| Crystal | Space group | Functional | Plasma energy [eV] | Root mean square (RMS) electron velocity on the Fermi surface [×10⁵ m/s] | Electrical resistivity times electron MFP [×10⁻¹⁶ Ω m²] | ħω_p,min [eV] | Maximum plasma frequency [eV] | Product of resistivity and electron mean free path along the most favourable axis [×10⁻¹⁶ Ω m²] |
|---|---|---|---|---|---|---|---|---|
| Hf6CrSb2 | P-62m | r2SCAN | 2.75 | 3.42 | 23.3 | 1.68 | 4.13 | 10.4 |
| orthorhombic ScNiIr | Imma, #74 | r2SCAN | 3.90 | 3.16 | 11.2 | 3.79 | 4.05 | 10.3 |
| orthorhombic Ni6Zn5In | Immm, #71 | r2SCAN | 6.01 | 7.48 | 10.7 | 5.14 | 7.44 | 6.97 |
| Sr2SnGeTe5 | Cmc21 | r2SCAN+rVV10 | 1.07 | 3.43 | 158 | 0.78 | 1.33 | 109 |